SrBe2PAs in I4mm, tetragonal by r²SCAN → mean electron effective mass 0.57 m_e
ordered Mg0.2Zn0.8Se0.2S0.8 in Cm, monoclinic by DFT-LDA → mean electron effective mass 0.16 m_e
Bi2Sb4Se3Te6 in Cm, monoclinic, ultrathin sheet, 2 ML by r2SCAN+D3(BJ)-ATM → mean electron effective mass 0.10 m_e
NaLiCaMgBr6 in R3, rhombohedral by OFR2 → mean electron effective mass 0.35 m_e